{"formula": "α-quartz germania", "case": "complex formed by Y on the Ge site and Si on the Ge site, charge -1, C1 symmetry, local vibrational mode: the 4th highest of 7, in a phonon gap", "xc": "r²SCAN", "remark": "its lab check passed, but had no case like this; the structure may be metastable in r2SCAN; may lie within the host's longitudinal optical band", "isotope shift of the harmonic wavenumber (³⁰Si in place of ²⁸Si at the defect's Si) [cm-1]": -6.2}
{"formula": "o-hafnia", "sg": "Pca2_1", "case": "complex formed by Si on the Hf site and Al on the Hf site, charge -1, C1 symmetry, local vibrational mode: the 3rd highest of 3", "xc": "r²SCAN", "remark": "its lab check passed, but had no case like this; may lie within the host's longitudinal optical band", "isotope shift of the harmonic wavenumber (³⁰Si in place of ²⁸Si at the defect's Si) [cm-1]": -10.5, "isotope shift of the harmonic wavenumber (¹⁸O in place of ¹⁶O at an O 1.67 Å from the defect's Si) [cm-1]": -12.3}
{"formula": "hexagonal lanthana", "sg": "P-3m1", "case": "complex formed by a vacant O site and Si on the La site, charge +3, at a 4-fold site of O, 6-fold site of O and a 4-fold site of O, C1 symmetry, local vibrational mode: the 3rd highest of 4, mainly a stretch of O-Si", "xc": "r²SCAN", "remark": "its lab check passed, but had no case like this", "isotope shift of the harmonic wavenumber (³⁰Si in place of ²⁸Si at the defect's Si) [cm-1]": -2.8, "isotope shift of the harmonic wavenumber (¹⁸O in place of ¹⁶O at an O 1.68 Å from the defect's Si) [cm-1]": -30.6}
{"formula": "GaAs (gallium arsenide)", "case": "complex formed by S on the As site and C on the As site, charge 0, Cs symmetry, local vibrational mode: the 2nd highest of 3", "xc": "r²SCAN", "isotope shift of the harmonic wavenumber (¹³C in place of ¹²C at the defect's C) [cm-1]": -20.9}
{"formula": "cubic yttria", "sg": "Ia-3", "case": "complex formed by a native O interstitial and Si on the Y site, charge -1, C1 symmetry, local vibrational mode: the highest of 5 found about its light atoms, mainly a stretch of Si-O", "xc": "r²SCAN", "remark": "its lab check passed, but had no case like this", "isotope shift of the harmonic wavenumber (³⁰Si in place of ²⁸Si at the defect's Si) [cm-1]": -8.3, "isotope shift of the harmonic wavenumber (¹⁸O in place of ¹⁶O at the defect's O) [cm-1]": -34.6}
{"formula": "GaN (gallium nitride)", "case": "complex formed by Mg on the Ga site and B on the Ga site, charge 0, C1 symmetry, local vibrational mode: the 8th highest of 9, in a phonon gap", "xc": "r²SCAN", "remark": "its lab check passed, but had no case like this", "isotope shift of the harmonic wavenumber (¹⁰B in place of ¹¹B at the defect's B) [cm-1]": 4.6, "isotope shift of the harmonic wavenumber (¹⁵N in place of ¹⁴N at an N 1.55 Å from the defect's B) [cm-1]": -4.5}
{"formula": "zinc-blende SiGe", "sg": "F-43m", "case": "P on Ge's site next to interstitial O, an ordered alloy, charge +1, Cs symmetry, local vibrational mode: the 3rd highest of 7, mainly a stretch of Si-P", "xc": "r²SCAN", "isotope shift of the harmonic wavenumber (³⁰Si in place of ²⁸Si at a Si 2.29 Å from the defect's P) [cm-1]": -4.6}
{"formula": "2H-molybdenum disulphide", "sg": "P6_3/mmc", "case": "complex formed by W on the Mo site and N on the S site, 2H polytype, at the measured lattice, charge 0, Cs symmetry, local vibrational mode: the highest of 3", "xc": "r²SCAN", "isotope shift of the harmonic wavenumber (¹⁵N in place of ¹⁴N at the defect's N) [cm-1]": -18.6}